Relaxed structures from a DFT study of these cases:
- a 2-atom Au cluster on bare RuO2(110)
- a single Au adatom on bare RuO2(110)
- a 3-atom Au cluster on bare RuO2(110)
- a 4-atom Au cluster on bare RuO2(110)
- a 5-atom Au cluster on bare RuO2(110)
- a 6-atom Au cluster on bare RuO2(110)

They can include metastable forms and reference structures, such as a clean host or a free molecule. Learned potentials proposed many of the starting structures, and made any amorphous part.

A slab (Au3O72Ru36, net moment 3.6 μB), relaxed in PBEsol with the first 36 atoms held:
111
Lattice="11.253 0 0 -4.1649 10.4539 0 0 0 27.3" pbc="T T F"
O 0 0 2
O 8.684 1.742 2
O 6.114 3.484 2
O 3.544 5.227 2
O 0.975 6.969 2
O -1.595 8.711 2
O 2.367 0.725 3.229
Ru 4.342 0.871 3.229
Ru 9.968 0.871 3.229
O 6.316 1.017 3.229
O -0.202 2.467 3.229
Ru 1.772 2.613 3.229
Ru 7.399 2.613 3.229
O 3.747 2.759 3.229
O 8.481 4.21 3.229
Ru -0.797 4.356 3.229
Ru 4.829 4.356 3.229
O 1.177 4.502 3.229
O 5.912 5.952 3.229
Ru 2.259 6.098 3.229
Ru 7.886 6.098 3.229
O -1.393 6.244 3.229
O 3.342 7.694 3.229
Ru -0.31 7.84 3.229
Ru 5.316 7.84 3.229
O 7.291 7.986 3.229
O 0.772 9.437 3.229
Ru -2.88 9.582 3.229
Ru 2.747 9.582 3.229
O 4.721 9.728 3.229
O 0 0 4.457
O 8.684 1.742 4.457
O 6.114 3.484 4.457
O 3.544 5.227 4.457
O 0.975 6.969 4.457
O -1.595 8.711 4.457
O 4.342 0.871 5.109
O 1.772 2.613 5.109
O -0.797 4.356 5.109
O 7.884 6.099 5.112
O 5.316 7.84 5.116
O 2.749 9.581 5.112
Ru 5.625 0.001 6.315
Ru 3.058 1.741 6.315
Ru 0.486 3.485 6.315
Ru -2.08 5.225 6.315
Ru 6.595 6.973 6.328
Ru 4.038 8.707 6.328
Ru 0 0 6.389
O 1.97 0.137 6.369
O 6.717 1.606 6.376
Ru 8.685 1.741 6.4
O -0.601 1.88 6.369
O 4.146 3.346 6.369
Ru 6.113 3.486 6.4
O 8.081 3.62 6.376
O 1.575 5.089 6.369
Ru 3.544 5.227 6.389
O 5.513 5.365 6.373
O -0.993 6.834 6.376
Ru 0.977 6.968 6.4
O 2.944 7.106 6.373
O 7.689 8.574 6.373
Ru -1.597 8.712 6.4
O 0.373 8.847 6.376
O 5.12 10.315 6.373
O 4.338 0.874 7.54
O 1.772 2.613 7.53
O -0.793 4.353 7.54
O 7.889 6.096 7.519
O 2.744 9.584 7.518
O 5.316 7.84 7.575
O 0.001 0 8.304
O 8.681 1.755 8.326
O 6.117 3.471 8.326
O 3.544 5.226 8.304
O 0.962 6.966 8.326
O -1.582 8.714 8.326
Ru 4.326 0.881 9.414
Ru 1.772 2.613 9.388
Ru -0.782 4.345 9.414
Ru 7.891 6.095 9.376
Ru 2.742 9.586 9.376
O 5.941 5.963 9.515
O 3.341 7.726 9.515
Ru 5.316 7.84 9.497
O 7.292 7.955 9.514
O 4.692 9.718 9.514
O 2.362 0.752 9.569
Ru 9.983 0.847 9.596
O 6.288 0.991 9.551
O -0.175 2.472 9.569
Ru 7.399 2.613 9.601
O 3.72 2.755 9.568
O 8.509 4.235 9.551
Ru 4.815 4.379 9.596
O 1.183 4.474 9.568
Ru 2.287 6.093 9.596
O -1.406 6.208 9.551
Ru -0.31 7.84 9.601
O 0.786 9.472 9.551
Ru -2.907 9.587 9.596
O 8.696 1.74 10.654
O 6.102 3.486 10.654
O 0.981 6.958 10.654
O -1.601 8.722 10.654
O 3.632 5.355 10.893
O 7.001 10.325 10.893
Au 4.563 6.729 12.063
Au 6.07 8.951 12.063
Au 5.317 7.84 14.244

A slab (Au3O72Ru36, net moment 9.4 μB), relaxed in r2SCAN+rVV10 with the first 36 atoms held:
111
Lattice="11.253 0 0 -4.1649 10.4539 0 0 0 27.3" pbc="T T F"
O 0 0 2
O 8.684 1.742 2
O 6.114 3.484 2
O 3.544 5.227 2
O 0.975 6.969 2
O -1.595 8.711 2
O 2.367 0.725 3.229
Ru 4.342 0.871 3.229
Ru 9.968 0.871 3.229
O 6.316 1.017 3.229
O -0.202 2.467 3.229
Ru 1.772 2.613 3.229
Ru 7.399 2.613 3.229
O 3.747 2.759 3.229
O 8.481 4.21 3.229
Ru -0.797 4.356 3.229
Ru 4.829 4.356 3.229
O 1.177 4.502 3.229
O 5.912 5.952 3.229
Ru 2.259 6.098 3.229
Ru 7.886 6.098 3.229
O -1.393 6.244 3.229
O 3.342 7.694 3.229
Ru -0.31 7.84 3.229
Ru 5.316 7.84 3.229
O 7.291 7.986 3.229
O 0.772 9.437 3.229
Ru -2.88 9.582 3.229
Ru 2.747 9.582 3.229
O 4.721 9.728 3.229
O 0 0 4.457
O 8.684 1.742 4.457
O 6.114 3.484 4.457
O 3.544 5.227 4.457
O 0.975 6.969 4.457
O -1.595 8.711 4.457
O 4.337 0.874 5.1
O 1.77 2.615 5.102
O -0.796 4.355 5.103
O 7.891 6.095 5.099
O 5.319 7.838 5.102
O 2.747 9.582 5.103
Ru 3.054 1.744 6.326
Ru 0.487 3.485 6.333
Ru -2.081 5.226 6.327
Ru 6.603 6.968 6.323
Ru 4.033 8.71 6.334
Ru 1.465 10.452 6.326
Ru 0.002 -0.001 6.416
O 1.977 0.144 6.378
O 6.708 1.596 6.374
Ru 8.68 1.746 6.421
O -0.596 1.888 6.39
O 4.141 3.337 6.378
Ru 6.115 3.483 6.411
O 8.088 3.633 6.373
O 1.569 5.082 6.39
Ru 3.545 5.225 6.416
O 5.519 5.37 6.379
O -1.003 6.823 6.373
Ru 0.97 6.971 6.421
O 2.947 7.115 6.386
O 7.686 8.566 6.379
Ru -1.593 8.711 6.411
O 0.379 8.858 6.374
O 5.113 10.309 6.386
O 4.341 0.872 7.561
O 1.771 2.614 7.575
O -0.799 4.357 7.575
O 7.887 6.097 7.572
O 5.336 7.827 7.551
O 2.734 9.591 7.562
O 0.03 0.002 8.346
O 8.661 1.778 8.346
O 6.123 3.483 8.345
O 3.554 5.198 8.346
O 0.933 6.976 8.346
O -1.591 8.703 8.345
Ru 4.335 0.875 9.412
Ru 1.765 2.618 9.431
Ru -0.8 4.358 9.427
Ru 7.888 6.096 9.426
O 3.362 7.686 9.418
Ru 5.323 7.836 9.444
Ru 2.75 9.58 9.447
O 4.736 9.712 9.419
O 2.379 0.748 9.624
Ru 9.974 0.862 9.582
O 6.288 1.006 9.605
O -0.205 2.481 9.624
O 3.729 2.74 9.624
O 8.495 4.227 9.642
O 1.163 4.499 9.624
Ru 2.27 6.096 9.582
O -1.404 6.224 9.642
O 0.772 9.467 9.604
Ru 7.373 2.619 9.672
Ru 4.842 4.35 9.678
O 5.932 5.964 9.651
Ru -0.325 7.862 9.672
O 7.287 7.962 9.651
Ru -2.87 9.573 9.678
O 3.574 5.238 10.748
O 7.089 10.422 10.748
O 6.113 3.466 10.814
O -1.578 8.719 10.814
O 8.617 1.704 10.868
O 0.986 7.045 10.868
Au 2.347 8.273 11.944
Au 3.818 10.437 11.945
Au 4.993 8.057 12.151

A slab (Au3O72Ru36, net moment 4.4 μB), relaxed in RPBE with the first 36 atoms held:
111
Lattice="11.253 0 0 -4.1649 10.4539 0 0 0 27.3" pbc="T T F"
O 0 0 2
O 8.684 1.742 2
O 6.114 3.484 2
O 3.544 5.227 2
O 0.975 6.969 2
O -1.595 8.711 2
O 2.367 0.725 3.229
Ru 4.342 0.871 3.229
Ru 9.968 0.871 3.229
O 6.316 1.017 3.229
O -0.202 2.467 3.229
Ru 1.772 2.613 3.229
Ru 7.399 2.613 3.229
O 3.747 2.759 3.229
O 8.481 4.21 3.229
Ru -0.797 4.356 3.229
Ru 4.829 4.356 3.229
O 1.177 4.502 3.229
O 5.912 5.952 3.229
Ru 2.259 6.098 3.229
Ru 7.886 6.098 3.229
O -1.393 6.244 3.229
O 3.342 7.694 3.229
Ru -0.31 7.84 3.229
Ru 5.316 7.84 3.229
O 7.291 7.986 3.229
O 0.772 9.437 3.229
Ru -2.88 9.582 3.229
Ru 2.747 9.582 3.229
O 4.721 9.728 3.229
O 0 0 4.457
O 8.684 1.742 4.457
O 6.114 3.484 4.457
O 3.544 5.227 4.457
O 0.975 6.969 4.457
O -1.595 8.711 4.457
O 4.339 0.872 5.149
O 1.774 2.612 5.148
O -0.798 4.356 5.145
O 7.882 6.1 5.148
O 5.319 7.838 5.153
O 2.749 9.581 5.152
O 6.709 1.601 6.436
Ru 3.056 1.742 6.395
O -0.597 1.884 6.435
Ru 0.489 3.483 6.391
O 8.083 3.629 6.432
O 1.573 5.084 6.435
Ru 9.168 5.229 6.388
O -1 6.829 6.432
Ru 6.598 6.971 6.404
O 2.948 7.11 6.44
Ru 4.035 8.709 6.405
O 0.375 8.855 6.436
O 5.118 10.31 6.44
Ru 1.466 10.451 6.396
Ru -0.001 0.002 6.477
O 1.97 0.137 6.451
Ru 8.681 1.744 6.452
O 4.146 3.346 6.451
Ru 6.116 3.483 6.481
Ru 3.542 5.227 6.477
O 5.513 5.364 6.453
Ru 0.972 6.97 6.452
O 7.689 8.574 6.453
Ru -1.593 8.709 6.481
O 4.344 0.87 7.652
O 1.768 2.616 7.661
O -0.798 4.356 7.651
O 7.889 6.096 7.662
O 5.326 7.834 7.665
O 2.742 9.586 7.666
O 0.014 0.006 8.448
O 8.679 1.756 8.406
O 3.544 5.212 8.448
O 0.96 6.968 8.406
O 6.122 3.49 8.454
O -1.597 8.702 8.454
Ru 4.347 0.867 9.547
Ru -0.799 4.357 9.535
Ru 1.761 2.621 9.562
Ru 7.898 6.089 9.565
O 3.352 7.7 9.626
Ru 5.314 7.842 9.615
Ru 2.753 9.578 9.597
O 4.719 9.717 9.626
O 2.385 0.756 9.719
O 6.305 0.998 9.719
O -0.205 2.493 9.738
O 3.724 2.731 9.719
O 8.507 4.215 9.745
O 1.152 4.495 9.738
O 5.939 5.975 9.749
O -1.389 6.218 9.745
O 7.279 7.952 9.749
O 0.786 9.453 9.718
Ru 9.918 0.902 9.764
Ru 7.448 2.569 9.8
Ru 4.832 4.356 9.768
Ru 2.212 6.133 9.764
Ru -0.251 7.81 9.8
Ru -2.879 9.58 9.768
O 11.229 0.009 10.854
O 6.132 3.466 10.858
O 3.526 5.245 10.854
O -1.572 8.701 10.858
O 8.659 1.706 11.169
O 0.999 7.005 11.169
Au 7.963 0.014 12.319
Au 2.312 8.281 12.317
Au 5.029 8.034 12.477

A slab (Au3O72Ru36, net moment 9.7 μB), relaxed in r2SCAN+rVV10 with the first 36 atoms held:
111
Lattice="11.253 0 0 -4.1649 10.4539 0 0 0 27.3" pbc="T T F"
O 0 0 2
O 8.684 1.742 2
O 6.114 3.484 2
O 3.544 5.227 2
O 0.975 6.969 2
O -1.595 8.711 2
O 2.367 0.725 3.229
Ru 4.342 0.871 3.229
Ru 9.968 0.871 3.229
O 6.316 1.017 3.229
O -0.202 2.467 3.229
Ru 1.772 2.613 3.229
Ru 7.399 2.613 3.229
O 3.747 2.759 3.229
O 8.481 4.21 3.229
Ru -0.797 4.356 3.229
Ru 4.829 4.356 3.229
O 1.177 4.502 3.229
O 5.912 5.952 3.229
Ru 2.259 6.098 3.229
Ru 7.886 6.098 3.229
O -1.393 6.244 3.229
O 3.342 7.694 3.229
Ru -0.31 7.84 3.229
Ru 5.316 7.84 3.229
O 7.291 7.986 3.229
O 0.772 9.437 3.229
Ru -2.88 9.582 3.229
Ru 2.747 9.582 3.229
O 4.721 9.728 3.229
O 0 0 4.457
O 8.684 1.742 4.457
O 6.114 3.484 4.457
O 3.544 5.227 4.457
O 0.975 6.969 4.457
O -1.595 8.711 4.457
O 4.339 0.873 5.1
O 1.772 2.613 5.101
O -0.795 4.354 5.1
O 7.884 6.099 5.103
O 5.316 7.84 5.107
O 2.749 9.581 5.103
Ru 5.624 0.002 6.321
Ru 3.056 1.743 6.328
Ru 0.488 3.484 6.328
Ru -2.079 5.225 6.321
Ru 6.595 6.973 6.339
Ru 4.037 8.707 6.339
Ru 0.001 0 6.42
O 1.975 0.145 6.381
O 6.71 1.596 6.376
Ru 8.682 1.742 6.412
O -0.596 1.888 6.381
O 4.14 3.338 6.381
Ru 6.115 3.485 6.412
O 8.088 3.63 6.376
O 1.569 5.081 6.381
Ru 3.544 5.226 6.42
O 5.517 5.373 6.384
O -1 6.824 6.377
Ru 0.975 6.97 6.412
O 2.95 7.114 6.385
O 7.682 8.566 6.384
Ru -1.595 8.71 6.412
O 0.379 8.857 6.376
O 5.115 10.307 6.385
O 4.338 0.873 7.572
O 1.772 2.613 7.569
O -0.794 4.353 7.572
O 7.891 6.094 7.551
O 5.316 7.84 7.595
O 2.741 9.586 7.551
O 0.005 0.005 8.347
O 8.681 1.752 8.343
O 6.116 3.475 8.343
O 3.541 5.22 8.347
O 0.965 6.968 8.343
O -1.585 8.713 8.343
Ru 4.331 0.878 9.427
Ru 1.772 2.613 9.42
Ru -0.787 4.348 9.427
Ru 7.901 6.088 9.399
Ru 2.732 9.592 9.399
O 3.33 7.728 9.549
Ru 5.316 7.84 9.495
O 7.303 7.952 9.55
O 4.685 9.727 9.549
O 2.364 0.74 9.63
Ru 9.943 0.874 9.617
O 6.294 1.004 9.62
O -0.187 2.47 9.63
O 3.731 2.756 9.63
O 8.503 4.223 9.62
Ru 4.855 4.352 9.618
O 1.18 4.486 9.63
O 5.948 5.953 9.55
Ru 2.247 6.121 9.617
O -1.397 6.218 9.62
O 0.776 9.462 9.62
Ru -2.867 9.559 9.618
Ru 7.398 2.613 9.681
Ru -0.31 7.84 9.681
O 8.667 1.733 10.777
O 6.13 3.493 10.778
O 3.619 5.336 10.841
O 0.976 6.988 10.777
O -1.597 8.693 10.778
O 7.014 10.344 10.841
Au 4.549 6.709 12.056
Au 6.082 8.971 12.055
Au 5.313 7.842 14.22

A slab (Au3O72Ru36, net moment 4.5 μB), relaxed in RPBE with the first 36 atoms held:
111
Lattice="11.253 0 0 -4.1649 10.4539 0 0 0 27.3" pbc="T T F"
O 0 0 2
O 8.684 1.742 2
O 6.114 3.484 2
O 3.544 5.227 2
O 0.975 6.969 2
O -1.595 8.711 2
O 2.367 0.725 3.229
Ru 4.342 0.871 3.229
Ru 9.968 0.871 3.229
O 6.316 1.017 3.229
O -0.202 2.467 3.229
Ru 1.772 2.613 3.229
Ru 7.399 2.613 3.229
O 3.747 2.759 3.229
O 8.481 4.21 3.229
Ru -0.797 4.356 3.229
Ru 4.829 4.356 3.229
O 1.177 4.502 3.229
O 5.912 5.952 3.229
Ru 2.259 6.098 3.229
Ru 7.886 6.098 3.229
O -1.393 6.244 3.229
O 3.342 7.694 3.229
Ru -0.31 7.84 3.229
Ru 5.316 7.84 3.229
O 7.291 7.986 3.229
O 0.772 9.437 3.229
Ru -2.88 9.582 3.229
Ru 2.747 9.582 3.229
O 4.721 9.728 3.229
O 0 0 4.457
O 8.684 1.742 4.457
O 6.114 3.484 4.457
O 3.544 5.227 4.457
O 0.975 6.969 4.457
O -1.595 8.711 4.457
O 4.343 0.87 5.147
O 1.772 2.613 5.145
O -0.799 4.356 5.147
O 7.886 6.098 5.15
O 5.316 7.84 5.152
O 2.747 9.582 5.15
Ru 5.624 0.001 6.394
O 1.973 0.141 6.436
Ru 3.059 1.741 6.39
O -0.599 1.885 6.436
O 4.143 3.342 6.436
Ru 0.485 3.486 6.39
O 1.572 5.085 6.436
Ru -2.08 5.225 6.394
O 5.517 5.368 6.44
Ru 6.596 6.972 6.402
O 2.946 7.112 6.44
O 7.687 8.569 6.44
Ru 4.036 8.708 6.402
O 5.116 10.312 6.44
Ru 0 0 6.455
O 6.715 1.604 6.452
Ru 8.686 1.74 6.48
Ru 6.111 3.486 6.479
O 8.083 3.622 6.452
Ru 3.544 5.227 6.455
O -0.994 6.831 6.452
Ru 0.977 6.967 6.479
Ru -1.597 8.713 6.479
O 0.374 8.849 6.452
O 7.888 6.096 7.643
O 2.745 9.584 7.643
O 4.336 0.875 7.665
O 1.772 2.613 7.653
O -0.791 4.351 7.665
O 5.316 7.84 7.689
O 0.001 0 8.41
O 3.544 5.226 8.41
O 8.688 1.75 8.45
O 6.109 3.476 8.45
O 0.968 6.961 8.45
O -1.589 8.718 8.45
Ru 1.772 2.613 9.536
Ru 7.891 6.094 9.533
Ru 2.742 9.585 9.533
Ru 4.323 0.884 9.571
Ru -0.778 4.342 9.571
Ru 5.316 7.84 9.632
O 6.289 0.995 9.719
O 8.509 4.231 9.719
O 5.934 5.965 9.691
O -1.403 6.21 9.719
O 3.346 7.72 9.691
O 7.286 7.96 9.692
O 0.782 9.47 9.719
O 4.699 9.714 9.692
O 2.354 0.753 9.755
Ru 10.006 0.826 9.784
O -0.171 2.465 9.755
Ru 7.399 2.613 9.763
O 3.715 2.761 9.755
Ru 4.791 4.4 9.783
O 1.19 4.473 9.755
Ru 2.315 6.079 9.783
Ru -0.31 7.84 9.763
Ru -2.935 9.6 9.783
O 8.704 1.729 10.854
O 6.093 3.498 10.854
O 0.995 6.954 10.854
O -1.615 8.726 10.854
O 3.614 5.329 11.168
O 7.019 10.352 11.168
Au 4.54 6.695 12.452
Au 6.096 8.989 12.457
Au 5.316 7.84 14.677

A slab (Au4O72Ru36, net moment 3.5 μB), relaxed in PBEsol with the first 36 atoms held:
112
Lattice="11.253 0 0 -4.1649 10.4539 0 0 0 27.3" pbc="T T F"
O 0 0 2
O 8.684 1.742 2
O 6.114 3.484 2
O 3.544 5.227 2
O 0.975 6.969 2
O -1.595 8.711 2
O 2.367 0.725 3.229
Ru 4.342 0.871 3.229
Ru 9.968 0.871 3.229
O 6.316 1.017 3.229
O -0.202 2.467 3.229
Ru 1.772 2.613 3.229
Ru 7.399 2.613 3.229
O 3.747 2.759 3.229
O 8.481 4.21 3.229
Ru -0.797 4.356 3.229
Ru 4.829 4.356 3.229
O 1.177 4.502 3.229
O 5.912 5.952 3.229
Ru 2.259 6.098 3.229
Ru 7.886 6.098 3.229
O -1.393 6.244 3.229
O 3.342 7.694 3.229
Ru -0.31 7.84 3.229
Ru 5.316 7.84 3.229
O 7.291 7.986 3.229
O 0.772 9.437 3.229
Ru -2.88 9.582 3.229
Ru 2.747 9.582 3.229
O 4.721 9.728 3.229
O 0 0 4.457
O 8.684 1.742 4.457
O 6.114 3.484 4.457
O 3.544 5.227 4.457
O 0.975 6.969 4.457
O -1.595 8.711 4.457
O 4.339 0.873 5.11
O 1.771 2.615 5.108
O -0.796 4.355 5.108
O 7.889 6.096 5.11
O 5.318 7.839 5.114
O 2.745 9.583 5.114
Ru 3.054 1.744 6.313
Ru 0.488 3.485 6.318
Ru -2.079 5.225 6.313
Ru 6.599 6.971 6.318
Ru 4.032 8.711 6.327
Ru 1.465 10.452 6.318
Ru 0 -0.001 6.396
O 1.969 0.135 6.371
O 6.716 1.605 6.374
Ru 8.683 1.742 6.396
O -0.6 1.88 6.37
O 4.147 3.348 6.372
Ru 6.114 3.485 6.402
O 8.081 3.621 6.371
O 1.575 5.089 6.37
Ru 3.545 5.227 6.396
O 5.512 5.364 6.374
O -0.994 6.834 6.372
Ru 0.975 6.97 6.396
O 2.944 7.107 6.374
O 7.689 8.575 6.374
Ru -1.595 8.711 6.402
O 0.374 8.848 6.374
O 5.119 10.316 6.374
O 4.335 0.876 7.523
O 1.769 2.616 7.538
O -0.794 4.354 7.538
O 7.893 6.093 7.523
O 5.322 7.837 7.543
O 2.741 9.586 7.543
O 8.673 1.765 8.317
O 6.114 3.485 8.331
O 3.555 5.205 8.317
O 0.95 6.971 8.318
O -1.595 8.711 8.331
O -4.14 10.452 8.317
Ru 4.33 0.88 9.387
Ru 1.761 2.622 9.402
Ru -0.785 4.348 9.402
Ru 7.899 6.09 9.387
O 3.348 7.703 9.422
O 4.716 9.72 9.421
O 6.279 1.005 9.523
O 5.949 5.965 9.523
Ru 5.321 7.838 9.453
O 7.293 7.947 9.523
O 0.77 9.476 9.524
Ru 2.742 9.586 9.453
O 2.372 0.76 9.562
Ru 9.963 0.863 9.572
O -0.199 2.472 9.567
Ru 7.409 2.602 9.603
O 3.716 2.743 9.563
O 8.513 4.227 9.563
Ru 4.82 4.368 9.603
O 1.175 4.497 9.567
Ru 2.266 6.107 9.572
O -1.396 6.209 9.563
Ru -0.295 7.836 9.603
Ru -2.894 9.587 9.602
O 6.114 3.485 10.63
O -1.595 8.711 10.63
O 8.637 1.67 10.819
O 3.592 5.3 10.819
O 1.025 7.04 10.819
O 7.039 10.384 10.818
Au 7.749 0.088 11.959
Au 4.479 6.881 11.961
Au 2.166 8.449 11.961
Au 5.898 8.973 11.959

A slab (Au4O72Ru36, net moment 3.5 μB), relaxed in PBEsol with the first 36 atoms held:
112
Lattice="11.253 0 0 -4.1649 10.4539 0 0 0 27.3" pbc="T T F"
O 0 0 2
O 8.684 1.742 2
O 6.114 3.484 2
O 3.544 5.227 2
O 0.975 6.969 2
O -1.595 8.711 2
O 2.367 0.725 3.229
Ru 4.342 0.871 3.229
Ru 9.968 0.871 3.229
O 6.316 1.017 3.229
O -0.202 2.467 3.229
Ru 1.772 2.613 3.229
Ru 7.399 2.613 3.229
O 3.747 2.759 3.229
O 8.481 4.21 3.229
Ru -0.797 4.356 3.229
Ru 4.829 4.356 3.229
O 1.177 4.502 3.229
O 5.912 5.952 3.229
Ru 2.259 6.098 3.229
Ru 7.886 6.098 3.229
O -1.393 6.244 3.229
O 3.342 7.694 3.229
Ru -0.31 7.84 3.229
Ru 5.316 7.84 3.229
O 7.291 7.986 3.229
O 0.772 9.437 3.229
Ru -2.88 9.582 3.229
Ru 2.747 9.582 3.229
O 4.721 9.728 3.229
O 0 0 4.457
O 8.684 1.742 4.457
O 6.114 3.484 4.457
O 3.544 5.227 4.457
O 0.975 6.969 4.457
O -1.595 8.711 4.457
O 4.34 0.868 5.11
O 1.771 2.607 5.111
O -0.805 4.348 5.115
O 7.879 6.09 5.116
O 5.315 7.835 5.111
O 2.744 9.58 5.109
Ru 3.058 1.738 6.317
Ru 0.482 3.483 6.32
Ru 9.168 5.221 6.332
Ru 6.6 6.964 6.323
Ru 4.03 8.709 6.315
Ru 1.46 10.452 6.318
O 1.966 0.131 6.382
O 6.713 1.601 6.368
Ru 8.684 1.737 6.391
O -0.601 1.874 6.382
O 4.143 3.346 6.374
Ru 6.113 3.479 6.401
O 8.081 3.618 6.383
O 1.569 5.085 6.357
Ru 3.536 5.226 6.396
O 5.508 5.358 6.389
O -0.998 6.827 6.367
Ru 0.971 6.965 6.383
O 2.941 7.104 6.37
O 7.691 8.568 6.371
Ru -1.595 8.705 6.4
O 0.372 8.846 6.372
O 5.12 10.311 6.364
Ru 7.088 10.446 6.401
O 4.345 0.865 7.541
O 1.778 2.613 7.526
O 7.887 6.107 7.543
O 5.311 7.846 7.535
O 2.747 9.586 7.537
O -0.79 4.358 7.55
O 8.686 1.707 8.308
O 6.08 3.464 8.331
O 3.504 5.22 8.322
O 0.961 6.955 8.298
O -1.609 8.701 8.327
O 7.085 10.408 8.326
Ru 4.345 0.846 9.412
Ru 1.77 2.595 9.389
O 8.475 4.198 9.416
Ru 7.856 6.069 9.437
Ru 5.289 7.838 9.403
Ru 2.734 9.578 9.4
O 2.387 0.733 9.544
O -0.179 2.462 9.51
Ru -0.807 4.337 9.457
O 5.886 5.974 9.502
O -1.438 6.206 9.527
Ru 9.957 0.872 9.6
O 6.306 0.998 9.588
Ru 7.42 2.591 9.562
O 3.731 2.711 9.564
Ru 4.794 4.36 9.566
O 1.16 4.458 9.554
Ru 2.205 6.104 9.605
O 3.327 7.718 9.558
Ru -0.298 7.794 9.598
O 7.246 7.933 9.595
O 0.789 9.428 9.563
Ru -2.884 9.553 9.607
O 4.684 9.71 9.589
O 3.522 5.242 10.627
O 0.005 0.005 10.654
O -1.584 8.686 10.658
O 6.155 3.594 10.755
O 8.793 1.854 10.856
O 0.931 6.887 10.925
Au 9.635 3.396 11.978
Au 7.252 4.818 12.001
Au -0.223 5.615 12.044
Au 9.059 5.386 13.738

A slab (Au4O72Ru36, net moment 9.3 μB), relaxed in r2SCAN+rVV10 with the first 36 atoms held:
112
Lattice="11.253 0 0 -4.1649 10.4539 0 0 0 27.3" pbc="T T F"
O 0 0 2
O 8.684 1.742 2
O 6.114 3.484 2
O 3.544 5.227 2
O 0.975 6.969 2
O -1.595 8.711 2
O 2.367 0.725 3.229
Ru 4.342 0.871 3.229
Ru 9.968 0.871 3.229
O 6.316 1.017 3.229
O -0.202 2.467 3.229
Ru 1.772 2.613 3.229
Ru 7.399 2.613 3.229
O 3.747 2.759 3.229
O 8.481 4.21 3.229
Ru -0.797 4.356 3.229
Ru 4.829 4.356 3.229
O 1.177 4.502 3.229
O 5.912 5.952 3.229
Ru 2.259 6.098 3.229
Ru 7.886 6.098 3.229
O -1.393 6.244 3.229
O 3.342 7.694 3.229
Ru -0.31 7.84 3.229
Ru 5.316 7.84 3.229
O 7.291 7.986 3.229
O 0.772 9.437 3.229
Ru -2.88 9.582 3.229
Ru 2.747 9.582 3.229
O 4.721 9.728 3.229
O 0 0 4.457
O 8.684 1.742 4.457
O 6.114 3.484 4.457
O 3.544 5.227 4.457
O 0.975 6.969 4.457
O -1.595 8.711 4.457
O 4.34 0.872 5.1
O 1.769 2.615 5.1
O -0.795 4.354 5.1
O 7.888 6.096 5.1
O 5.316 7.84 5.105
O 2.747 9.582 5.105
Ru 3.055 1.744 6.322
Ru 0.487 3.484 6.33
Ru -2.08 5.225 6.322
Ru 6.596 6.972 6.329
Ru 4.031 8.711 6.346
Ru 1.467 10.45 6.329
Ru 0.003 -0.001 6.419
O 1.977 0.146 6.374
O 6.709 1.596 6.376
Ru 8.682 1.744 6.419
O -0.595 1.888 6.387
O 4.14 3.336 6.374
Ru 6.114 3.484 6.406
O 8.087 3.632 6.374
O 1.57 5.08 6.387
Ru 3.546 5.224 6.419
O 5.519 5.373 6.376
O -1.002 6.823 6.374
Ru 0.972 6.969 6.419
O 2.948 7.114 6.39
O 7.683 8.565 6.376
Ru -1.595 8.711 6.406
O 0.38 8.857 6.376
O 5.114 10.308 6.389
O 4.337 0.874 7.557
O 1.771 2.614 7.573
O -0.797 4.355 7.573
O 7.891 6.094 7.557
O 5.324 7.835 7.572
O 2.739 9.588 7.572
O 8.668 1.774 8.348
O 6.114 3.484 8.337
O 3.56 5.193 8.348
O 0.938 6.971 8.348
O -1.595 8.711 8.337
O -4.129 10.451 8.348
Ru 4.329 0.879 9.406
Ru 1.766 2.617 9.426
Ru -0.792 4.351 9.426
Ru 7.898 6.089 9.406
O 3.346 7.7 9.445
O 4.716 9.722 9.445
Ru 5.324 7.834 9.481
Ru 2.738 9.588 9.48
O 2.374 0.749 9.634
Ru 9.963 0.862 9.573
O 6.279 1.016 9.584
O -0.2 2.471 9.628
O 3.726 2.744 9.634
O 8.501 4.224 9.634
O 1.174 4.497 9.628
O 5.949 5.952 9.585
Ru 2.265 6.105 9.573
O -1.399 6.219 9.635
O 7.304 7.951 9.585
O 0.758 9.471 9.584
Ru 7.375 2.621 9.665
Ru 4.852 4.347 9.665
Ru -0.326 7.859 9.665
Ru -2.864 9.563 9.665
O 8.624 1.719 10.83
O 6.114 3.484 10.81
O 3.603 5.248 10.83
O 0.973 7.031 10.83
O -1.595 8.711 10.81
O 7.089 10.39 10.83
Au 7.73 0.1 11.99
Au 4.496 6.868 11.989
Au 2.147 8.461 11.989
Au 5.915 8.96 11.99
